Simulation summary

We ran DFT (LDA) on Cd3Zn4Te7 [No. 8] and found that its mh* (harmonic average over directions) is 0.141 m_0.
When RuPd4Zn5 [P4/mmm] is calculated with DFT (LDA) (remark: doubtful), the average DOS within approximately ±0.2 eV of the Fermi level is 0.491 states/eV per atom.
We ran HSE12s on C2N2S3 [Pnma] (at 4 GPa) and found that its calculated band gap Eg is 3.45 eV.
When PuPt [R-3m] is calculated with MACE-MPA-0 (machine-learned potential) (remark: not the ground state), the formation energy from the elements is -0.41 eV atom⁻¹.
When HfCrIr2 [No. 10] is calculated with DFT (PBEsol), the density is 17.20 g cm⁻³, the avg. NN distance rNN is 2.530 Å, the unit-cell parameter a is 4.495 Å, the b-axis lattice constant is 2.846 Å, the c lattice constant is 9.300 Å and the lattice parameter β (conventional cell) is 93.71 degrees.
We ran r2SCAN+D3(BJ)-ATM on Ba3OS2 [No. 164] (P-3m1-type order, 33% pairs of dissimilar atoms) and found that its V/N is 28.3 A^3/atom.
When NaLaIn2I6 [R3] (-4.5% uniaxial strain along [0001]) is calculated with hybrid DFT (HSE06), the unit-cell parameter a is 8.667 Å, the c lattice constant is 20.99 Å, the density is 4.207 g cm⁻³, the avg. NN distance rNN is 3.232 Å, the shortest bond length from Na to its first coordination sphere is 3.209 Å and the d_max from Na to its first coordination shell is 3.309 Å.
When TiRuAl [No. 38] (uniaxially strained by -3% along [001]) is calculated with DFT (r2SCAN), the d_max from Ti to its first coordination shell is 3.154 Å and the strain averaged over the two transverse directions is 0.992 %.
We ran HISS on Au8Li [No. 139] and found that its V/N is 17.0 A^3/atom.
When MoRu5 [No. 65] (P = 3 GPa) is calculated with PET-MAD-S 1.6 (machine-learned potential), the V/N is 13.8 A^3/atom.
We ran DFT (PBEsol) on Nb7Ir [No. 166] (remark: without LO-TO splitting) and found that its highest Γ-point phonon frequency is 250 cm-1.
We ran hybrid DFT (HSE06) on Np2Te5 [P42/nmc] (+1% uniaxial strain along [110]) and found that its magnetization M is 0.99 μB per atom.
We ran DFT (LDA) on Bi3NbO7 [No. 20] (remark: doubtful) and found that its mh* (harmonic average over directions) is 1.168 m_0.
We ran hybrid DFT (HSE06) on Co4P4Se3S [R3] (+2% biaxial strain in the (11-20) plane) and found that its V/N is 14.4 A^3/atom.
When C8H8BrNO2 [No. 4] (+2.25% shear, axes [100] and [010]) is calculated with HSE06+D3(BJ), the electron effective mass is 4.05 m_0.
We ran HSEsol on AgInTe2 [I-42d] and found that its calculated Eg (direct) is 0.870 eV. In experiments on it, the smallest direct gap is 1.12 eV (300 K, absorption).
We ran DFT (r2SCAN) on WCu2Zn [No. 123] (remark: without LO-TO splitting) and found that its highest Γ-point phonon frequency is 236 cm-1.
When RuFeCoGa [No. 129] is calculated with v2-sregTM, the average DOS within approximately ±0.4 eV of the Fermi level is 0.557 states/eV per atom, the spin polarization P close to the Fermi level is 37.42 % and the maximum site-projected spin moment is 2.758 μB.
When Hf2Zr2S5Te3 [Pm] is calculated with r2SCAN+D3(BJ), the V/N is 26.0 A^3/atom.
We ran SOGGA on stannite Cu2ZnGeS4 [I-42m] (+4.5% shear strain between [001] and [100]) and found that its strong-absorption onset (α = 10 μm⁻¹) is 1.561 eV, its 589 nm reflectivity is 27.17 %, its RI at 589 nm is 3.002, its extinction coefficient κ (λ = 589 nm) is 0.687, its RI at 193 nm is 2.432 and its extinction coefficient κ (λ = 193 nm) is 1.977. When unstrained Cu2ZnGeS4 (phase not stated) is measured, the refractive index is 2.65 (at 886 nm, at photon energy 1.4 eV).
When Cs2YScSe4 [P-3m1] (+1.2% biaxial strain in the (11-20) plane) is calculated with DFT (PBEsol), the V/N is 30.1 A^3/atom.
We ran GW (G0W0 from r2SCAN) on In2O3 [C2/m] and found that its calculated band gap Eg is 1.62 eV. Measurements on In2O3 (Ia-3) find a band gap of 2.62 eV (single crystal, indirect forbidden, optical absorption).
We ran DFT (r2SCAN) on Pt7Mn4 [P-1] (remark: not the ground state) and found that its formation energy from the elements is -0.51 eV atom⁻¹.
We ran MACE-MPA-0 (machine-learned potential) on Sc2Ge2S7 [No. 12] and found that its formation energy from the elements is -0.86 eV atom⁻¹.
When TiPt2Al4 [No. 166] is calculated with PBEsol+DMFT, the calculated band gap Eg is 0.00 eV.
We ran PET-MAD-S 1.6 (machine-learned potential) on AgCd5 [I4/mcm] (remark: doubtful: the cell is unstable against strain in DFT) and found that its G_Hill is 9.71 GPa, its Hill-averaged Young's modulus is 27.56 GPa, its elastic modulus C11 is 61.34 GPa, its elastic modulus C12 is 58.21 GPa, its elastic modulus C13 is 43.23 GPa and its elastic modulus C33 is 111.0 GPa.
We ran DFT (PBEsol) on In3AlP3Bi [No. 6] and found that its formation energy from the elements is -0.12 eV atom⁻¹.
When C16H24B2P2 [No. 2] (P = 0.5 GPa) is calculated with HISS, the electron effective mass is 2.01 m_0.
When SbS [F-43m] is calculated with HSE06+D3(BJ), the average DOS within approximately ±0.2 eV of the Fermi level is 0.605 states/eV per atom and the Fermi velocity averaged over the Fermi surface is 7.315 10⁵ m/s.
When CaYSe2 [No. 194] is calculated with MS0, the calculated band gap Eg is 0.00 eV.
When ordered Si1.5Sn0.5C [No. 156] is calculated with r2SCAN+D3(BJ)-ATM+SOC, the formation energy from the elements is 0.38 eV atom⁻¹.
When diarsenic tritelluride [No. 62] is calculated with rev-vdW-DF2 (remark: doubtful: it relaxed to a cell whose proportions differ from the given one's by over 8%), the calculated band gap Eg is 0.07 eV. Experimentally, As2Te3 (amorphous) has an optical gap of 0.83 eV (300 K, liquid quenched).